Simulation summary

| compound | space group | expt. | functional | remark | energy of formation [eV per atom] |
|---|---|---|---|---|---|
| MoReSe4 | P-6m2 | - | MACE-MPA-0 (machine-learned potential) | doubtful: it includes the strain energy of another functional's geometry | -0.38 |
| In5ScN6 | P31m | - | GGA-PBEsol | - | -0.28 |
| MoN | C2/m | MoN (phase not stated): formation enthalpy -17 kcal/mol | LDA | doubtful: it includes the strain energy of another functional's geometry | -0.68 |
| MnFeNi6 | P4/mmm | - | PET-OMat-S (machine-learned potential) | - | -0.11 |
| WTeMoO9 | P2/m | - | GGA-PBEsol | - | -1.61 |
| IrCo3 | Pmm2 | - | MACE-MPA-0 (machine-learned potential) | - | 0.02 |
| Nb3AsP2 | Cm | - | GGA-PBEsol | - | -0.98 |
| BaAl2HfO6 | P4/mmm | - | MACE-MPA-0+D3(BJ) (machine-learned potential) | - | -3.08 |